NaCrO3 (No. 62)
functional: r2SCAN+U
net spin moment: 0.00 μ_B/atom

La2Cu2I (P-6m2)
functional: DFT (PBE)
formation energy from the elements: -0.61 eV/atom

LaPtSb (No. 216), spin-restricted
functional: DFT (r2SCAN)
mass per unit volume: 9.46 g/cm^3
cohesive energy per atom: 5.35 eV/atom

MnWBr5 (No. 20)
functional: r2SCAN+U+rVV10
atomic volume: 29.3 A^3/atom

La2NiZn3 (Cm)
functional: DFT (PBE)
net spin moment: 0.00 μ_B/atom

ThAsS (No. 129)
functional: DFT (PBE)
mass per unit volume: 8.33 g/cm^3
ΔE vs. competing phases: -28 meV per atom
cohesive energy per atom: 5.66 eV/atom
density of states at the Fermi level: 0.35 per eV per atom

Ca2FeTaO6 (No. 146)
functional: r2SCAN+U
highest magnetic moment on any atom: 3.99 μ_B
μ_0M_s: 0.00 T
lowest energy among non-FM spin configurations, referenced to FM: -17 meV per magnetic atom

CuMo2O7 (No. 4)
functional: DFT (r2SCAN)
atomic volume: 11.3 A^3/atom

LiNiH3 (No. 221)
functional: DFT (r2SCAN)
ΔE vs. competing phases: -21 meV per atom
density of states at the Fermi level: 0.14 per eV per atom

Fe2NiBe3 (No. 194)
functional: DFT (r2SCAN)
highest magnetic moment on any atom: 2.70 μ_B
μ_0M_s: 1.10 T
magnitude of the spin polarization at the Fermi level: 51 %
lowest energy among non-FM spin configurations, referenced to FM: 26.3 meV per magnetic atom

SmRu (No. 221)
functional: DFT (PBE)
K0: 107 GPa

Cs2Cd3Te4 (P42/nnm)
functional: hybrid DFT (HSE06)
calculated band gap: 2.06 eV
experiment: Cs2Cd3Te4 (Ibam): band gap 2.45 eV (direct)

NaLi2BeAlS4 (C2)
functional: r2SCANh
calculated band gap: 4.92 eV

Bi2Hg3Te6 (No. 157)
functional: r2SCAN+D4
net spin moment: 0.00 μ_B/atom

SiNF (No. 29)
functional: hybrid DFT (HSE06)
calculated Eg (direct): 7.49 eV

HfCo6Ga6 (No. 71)
functional: DFT (r2SCAN)
mass per unit volume: 9.15 g/cm^3
ΔE vs. competing phases: 16 meV per atom
cohesive energy per atom: 4.24 eV/atom
density of states at the Fermi level: 0.25 per eV per atom

K2MoBr2Cl4 (I4/m)
functional: r2SCAN+U+rVV10
atomic volume: 27.5 A^3/atom

Sm3MnFe2O9 (No. 1)
functional: DFT (r2SCAN)
spin polarisation of the current along its most favourable direction: 0.0 %
largest altermagnetic band splitting: 0.00 eV
average altermagnetic spin splitting: 0.000 eV
altermagnetic (AM) stabilisation energy ΔE = min(E_non-AM) − min(EAM): -25.2 meV per magnetic atom

(H3O)Cl3·H2O (No. 7)
functional: PET-MAD, harmonic (on a structure that the potential relaxed and DFT didn't)
lowest Γ-point optical phonon frequency from a machine-learned potential (negative if imaginary): 50 cm-1
ω_max(Γ) (MLIP, no LO-TO splitting): 3729 cm-1
lowest vibrational wavenumber among modes that double the unit cell (machine-learned force field, negative when imaginary): 20 cm-1
maximum phonon frequency (machine-learning potential): 3731 cm-1

CuPN2 (No. 122)
functional: DFT (r2SCAN)
formation energy from the elements: -0.27 eV/atom

Cu6I5Br (No. 156)
functional: hybrid DFT (HSE06)
calculated Eg (direct): 2.56 eV

YCrO3 (No. 62)
functional: DFT (r2SCAN)
mass per unit volume: 5.75 g/cm^3
ΔE vs. competing phases: -58 meV per atom
cohesive energy per atom: 6.44 eV/atom
experiment: density 5.746 g/cm³ (perovskite, from unit-cell volume)

CrNi3B4 (No. 25)
functional: DFT (r2SCAN)
K0: 287 GPa

ZrCo3 (No. 115)
functional: DFT (PBE)
highest magnetic moment on any atom: 1.54 μ_B
μ_0M_s: 0.64 T
magnitude of the spin polarization at the Fermi level: 63 %
lowest energy among non-FM spin configurations, referenced to FM: 17 meV per magnetic atom

CrMn2AlB4 (No. 47)
functional: DFT (PBEsol)
mass per unit volume: 5.78 g/cm^3
density of states at the Fermi level: 0.40 per eV per atom

RbZnAs (No. 194)
functional: r2SCAN+rVV10
formation energy from the elements: -0.57 eV/atom

NaSrGa2Sn2 (No. 194), spin-restricted
functional: DFT (r2SCAN)
shear elastic modulus: 29 GPa
elastic modulus (E): 70 GPa

Y2ScBC3 (No. 63)
functional: DFT (r2SCAN)
mass per unit volume: 4.50 g/cm^3
ΔE vs. competing phases: 43 meV per atom
cohesive energy per atom: 6.47 eV/atom
density of states at the Fermi level: 0.078 per eV per atom

Hf4NiP (P4/mcc)
functional: DFT (r2SCAN)
atomic volume: 17.8 A^3/atom

CoMnF6 (P-1)
functional: r2SCAN+U
mass per unit volume: 3.93 g/cm^3
ΔE vs. competing phases: 33 meV per atom

VReBr6 (No. 162)
functional: r2SCAN+U
highest magnetic moment on any atom: 2.38 μ_B
μ_0M_s: 0.00 T

KBaF3 (No. 221)
functional: DFT (r2SCAN)
calculated Eg (direct): 5.21 eV